Calculated properties

## single gas-phase pair of neutral Sc and Re atoms, collision: head-on, energy: CM frame, electronic state: lowest found
scalar-relativistic CCSD(T) results
remark: not checked against measurements
closest-approach distance at 300 eV: 0.840 Å
closest-approach distance at 1000 eV: 0.620 Å
closest-approach distance at 3000 eV: 0.4424 Å

## single gas-phase pair of neutral P and Sc atoms, collision: head-on, energy: CM frame, electronic state: lowest found
scalar-relativistic LDA results
remark: not checked against measurements
closest-approach distance at 1000 eV: 0.4426 Å
closest-approach distance at 3000 eV: 0.2872 Å

## an isolated pair of neutral F and Fe atoms, lowest electronic state found, head-on collision, by centre-of-mass energy
scalar-relativistic MP2 results
remark: not checked against measurements
closest-approach distance at 1000 eV: 0.3916 Å
closest-approach distance at 3000 eV: 0.2454 Å

## single gas-phase pair of neutral Sn and Re atoms, collision: head-on, energy: CM frame, electronic state: lowest found
scalar-relativistic MP2 results
remark: not checked against measurements; lacks spin-orbit coupling, which matters here
closest-approach distance at 1 eV: 2.079 Å
closest-approach distance at 3 eV: 1.971 Å
closest-approach distance at 10 eV: 1.777 Å
closest-approach distance at 30 eV: 1.539 Å
closest-approach distance at 100 eV: 1.250 Å

## single gas-phase pair of neutral He and O atoms, collision: head-on, energy: CM frame, electronic state: lowest found
scalar-relativistic MP2 results
remark: not checked against measurements
closest-approach distance at 1 eV: 1.530 Å
closest-approach distance at 3 eV: 0.987 Å
closest-approach distance at 10 eV: 0.679 Å
closest-approach distance at 30 eV: 0.525 Å
closest-approach distance at 100 eV: 0.3701 Å
closest-approach distance at 300 eV: 0.2402 Å

## single gas-phase pair of neutral Se and Rh atoms, collision: head-on, energy: CM frame, electronic state: lowest found
scalar-relativistic MP2 results
remark: not checked against measurements
closest-approach distance at 3000 eV: 0.4589 Å

## single gas-phase pair of neutral Sr and Pb atoms, collision: head-on, energy: CM frame, electronic state: lowest found
scalar-relativistic r2SCAN results
remark: not checked against measurements; lacks spin-orbit coupling, which matters here
closest-approach distance at 1 eV: 2.393 Å
closest-approach distance at 3 eV: 2.202 Å
closest-approach distance at 10 eV: 1.897 Å
closest-approach distance at 30 eV: 1.591 Å
closest-approach distance at 100 eV: 1.261 Å

## single gas-phase pair of neutral Ge and Ta atoms, collision: head-on, energy: CM frame, electronic state: lowest found
scalar-relativistic PBE0 results
remark: not checked against measurements; lacks spin-orbit coupling, which matters here
closest-approach distance at 1 eV: 1.854 Å
closest-approach distance at 3 eV: 1.774 Å
closest-approach distance at 10 eV: 1.607 Å
closest-approach distance at 30 eV: 1.389 Å
closest-approach distance at 100 eV: 1.123 Å